DFT results

- ordered ScSe0.5S0.5 (space group R3m): DFT-r2SCAN average DOS within approximately ±0.2 eV of the Fermi level 0.194 states/eV per atom, mean Fermi speed 2.725 10⁵ m/s
- KIF2 (space group P63/mmc), -1.5% biaxial strain in the (10-10) plane: LDA+SOC (remark: without LO-TO splitting) highest optical phonon frequency at Γ 484 cm^-1
- V2Ir3Mg (space group P4/mmm): DFT-r2SCAN average volume per atom 14.2 A^3/atom
- Zn5S2SeTe2 (space group C2/m): DFT-r2SCAN min. optical phonon freq. at Γ (imag. as negative) -62.10 cm^-1
- Hf2ZrN (space group Cmmm), -1.2% uniaxial strain along [010]: DFT-PBEsol average volume per atom 17.1 A^3/atom
- HfNiRhIn (space group F-43m), on the lattice of HfRuRhIn: SevenNet-0 (machine-learned potential) min. optical phonon freq. at Γ (imag. as negative) 53.22 cm^-1
- ordered ScGa0.5Al0.5 (space group Fm-3m): DFT-HSE06 Poisson's ratio (Voigt–Reuss–Hill average) 0.272
- MgLaAgP2 (space group P3m1): DFT-r2SCAN θD from elastic constants 357.7 K